1. amorphous SiO2 film surface with an areal OH density of 4.1/nm², bis(cyclopentadienyl)dimethylhafnium adsorbed on a full inhibitor layer of (dimethylamino)trimethylsilane (bound by SiMe3(NMe2) + H* → SiC3H9* + C2H7N; 2.8 per nm²), less one molecule per cell,, surface cell area 1.45 nm², p = 10 Pa: transition-state theory on rev-vdW-DF2//r2SCAN+rVV10 (remark: not checked against measurements; one patch of a glass that a learned potential made; the slab has a lower form; with estimated vibrations) log10(θ) at adsorption-desorption equilibrium for the intact molecule, 250 °C, reactions ignored -8.0
2. bare (110) face of molybdenum, MoOF4 adsorbed on a full inhibitor layer of acetylacetone (enol) (bound by Hacac → C5H7O2* + ½ H2; 3.3 per nm²), surface cell area 1.54 nm², p = 10 Pa: transition-state theory on optB88-vdW//r2SCAN+rVV10 (remark: not checked against measurements; each molecule is taken to wait as the bound ion; the adsorbed precursor is ionized, so this holds only at about one per cell; with estimated vibrations) log10(θ) at adsorption-desorption equilibrium for the intact molecule, 400 °C, reactions ignored -3.3
3. bare TiN(100) surface, MoCl5 adsorbed on a full inhibitor layer of 3-hexyne (bound by hexyne → C6H9* + ½ H2; 2.8 per nm²), surface cell area 1.78 nm², p = 10 Pa: transition-state theory on optB88-vdW//r2SCAN+rVV10 (remark: not checked against measurements; with estimated vibrations) log10(θ) at adsorption-desorption equilibrium for the intact molecule, 400 °C, reactions ignored 0.0
4. amorphous HfO2 film surface with an areal OH density of 6.7/nm², acetylacetone (enol) adsorbed, surface cell area 1.19 nm², p = 10 Pa: transition-state theory on r2SCAN+rVV10 (remark: not checked against measurements; one patch of a glass that a learned potential made) log10(θ) at adsorption-desorption equilibrium for the intact molecule, 250 °C, reactions ignored -1.3
5. bare (110) face of tungsten, HfCl4 adsorbed on a full inhibitor layer of 1,3-diisopropylimidazol-2-ylidene (bound by IiPr → C9H15N2* + ½ H2; 1.3 per nm²), surface cell area 1.48 nm², p = 10 Pa: transition-state theory on r2SCAN+rVV10 (remark: not checked against measurements; with estimated vibrations) log10(θ) at adsorption-desorption equilibrium for the intact molecule, 250 °C, reactions ignored 0.0
6. MoO2Cl2-reacted AlN(0001) (N-H* → N-MoO2Cl*, HCl byproduct) with an initial termination of NH2 on 3/4 and NH3 on 1/4 of the top Al sites, H2 adsorbed, surface cell area 1.00 nm², p = 10 Pa: transition-state theory on r2SCAN+rVV10 (remark: not checked against measurements; the polar slab has an unscreened field; the precursor's own reaction is doubtful; the reference surface relaxed to a lower form) log10(θ) at adsorption-desorption equilibrium for the intact molecule, 250 °C, reactions ignored -7.4
7. amorphous Al2O3 film surface with an areal OH density of 7.2/nm², W(CO)6 adsorbed, surface cell area 1.11 nm², p = 10 Pa: transition-state theory on HSE06-D3(BJ)//r2SCAN+rVV10 (remark: not checked against measurements; includes a surface proton's move; one patch of a glass that a learned potential made; the slab has a lower form) log10(θ) at adsorption-desorption equilibrium for the intact molecule, 250 °C, reactions ignored -5.6
8. hydroxylated monoclinic ZrO2(-111), with 4.5 bridging OH per nm², bis(ethylcyclopentadienyl)ruthenium adsorbed on a full inhibitor layer of acetic acid (bound by AcOH + OH* → C2H3O2* + H2O; 4.5 per nm²), 1.33 nm² cell, gas at 10 Pa: transition-state theory on r2SCAN+rVV10 (remark: not checked against measurements; with estimated vibrations) log10(θ) at adsorption-desorption equilibrium for the intact molecule, 250 °C, reactions ignored -5.8
9. silicon (100)-(2×1) surface in which every dimer carries one OH group and one hydrogen atom (OH always on the same side of the row), Mo(CO)6 adsorbed, surface cell area 1.18 nm², p = 10 Pa: transition-state theory on r2SCAN+rVV10 (remark: not checked against measurements) log10(θ) at adsorption-desorption equilibrium for the intact molecule, 250 °C, reactions ignored -9.1
10. bare (0001) face of ruthenium, MoO2Cl2 adsorbed on a full inhibitor layer of ethanol (bound by EtOH → C2H5O* + ½ H2; 5.7 per nm²), surface cell area 1.57 nm², p = 10 Pa: transition-state theory on optB88-vdW//r2SCAN+rVV10 (remark: not checked against measurements; the adsorbed precursor is ionized, so this holds only at about one per cell; with estimated vibrations) log10(θ) at adsorption-desorption equilibrium for the intact molecule, 400 °C, reactions ignored -7.3
11. bare (001) face of TiSi2 in the C54 structure (Strukturbericht notation), (dimethylamino)trimethylsilane adsorbed, surface cell area 1.57 nm², p = 10 Pa: transition-state theory on rev-vdW-DF2//r2SCAN+rVV10 (remark: not checked against measurements; includes a rearrangement of the surface; the slab has a lower form) log10(θ) at adsorption-desorption equilibrium for the intact molecule, 250 °C, reactions ignored -6.2
12. bare (111) face of copper, bis(ethylcyclopentadienyl)ruthenium adsorbed on a full inhibitor layer of butylphosphonic acid (bound by BuPO3H2 → PC4H10O3* + ½ H2; 5.4 per nm²), surface cell area 1.48 nm², p = 10 Pa: transition-state theory on r2SCAN+rVV10 (remark: not checked against measurements; with estimated vibrations) log10(θ) at adsorption-desorption equilibrium for the intact molecule, 250 °C, reactions ignored -9.4
13. Cu2O(100) surface bearing 5.6 bridging OH groups per nm², representing the native oxide of copper, bis(ethylcyclopentadienyl)ruthenium adsorbed on a full inhibitor layer of butylphosphonic acid (bound by BuPO3H2 + OH* → PC4H10O3* + H2O; 5.6 per nm²), surface cell area 1.43 nm², p = 10 Pa: transition-state theory on HSE06-D3(BJ)//r2SCAN+rVV10 (remark: not checked against measurements; crowded by its periodic images; with estimated vibrations) log10(θ) at adsorption-desorption equilibrium for the intact molecule, 250 °C, reactions ignored -10.2
14. amorphous Si3N4 with 4.3 NH2 and 4.3 NH per 100 Å² of surface, thiophene adsorbed, surface cell area 1.16 nm², p = 10 Pa: transition-state theory on ωB97M-V//r2SCAN+rVV10 (remark: not checked against measurements; one patch of a glass that a learned potential made; the slab has a lower form) log10(θ) at adsorption-desorption equilibrium for the intact molecule, 250 °C, reactions ignored -6.4
15. amorphous Ta2O5 film surface with an areal OH density of 4.7/nm², HfCl4 adsorbed on a full inhibitor layer of (dimethylamino)trimethylsilane (bound by SiMe3(NMe2) + H* → SiC3H9* + C2H7N; 3.9 per nm²), less one molecule per cell,, surface cell area 1.27 nm², p = 10 Pa: transition-state theory on HSE06-D3(BJ)//r2SCAN+rVV10 (remark: not checked against measurements; one patch of a glass that a learned potential made; the slab has a lower form; with estimated vibrations) log10(θ) at adsorption-desorption equilibrium for the intact molecule, 250 °C, reactions ignored -3.9
16. amorphous WO3 with 4.1 OH/nm² (model of the native oxide on W), tetrakis(dimethylamido)hafnium adsorbed on a full inhibitor layer of bis(dimethylamino)dimethylsilane (bound by SiMe2(NMe2)2 + 2 H* → SiC4H13N* + C2H7N; 2.0 per nm²), less one molecule per cell,, surface cell area 1.46 nm², p = 10 Pa: transition-state theory on rev-vdW-DF2//r2SCAN+rVV10 (remark: not checked against measurements; one patch of a glass that a learned potential made; with estimated vibrations) log10(θ) at adsorption-desorption equilibrium for the intact molecule, 250 °C, reactions ignored -8.2
17. amorphous TiO2 film surface with an areal OH density of 4.1/nm², HfCl4 adsorbed on a full inhibitor layer of trimethoxy(propyl)silane (bound by Si(nPr)(OMe)3 + H* → SiC5H13O2* + CH4O; 2.0 per nm²), less one molecule per cell,, surface cell area 1.46 nm², p = 10 Pa: transition-state theory on rev-vdW-DF2//r2SCAN+rVV10 (remark: not checked against measurements; one patch of a glass that a learned potential made; with estimated vibrations) log10(θ) at adsorption-desorption equilibrium for the intact molecule, 250 °C, reactions ignored -0.1